Calculated properties

* amorphous InGaZnO4 of low density (5.53 g/cm³), Zn atom (with a share of the trapped electrons; neighbours O at 2.01, 2.01 and 2.06 Å; nearest metal Ga at 2.51 Å; 1.76 Å from the defect) at an O vacancy (charge 0; the missing O was bonded to 1 In, 2 Ga and 1 Zn; nearest metals Ga at 1.7 Å, Zn at 1.8 Å, In at 2.4 Å, Ga at 2.5 Å and Ga at 3.4 Å): r2SCAN (remark: a learned potential made the glass) increase in s-electron count within the atomic sphere relative to the same atom without the defect 0.06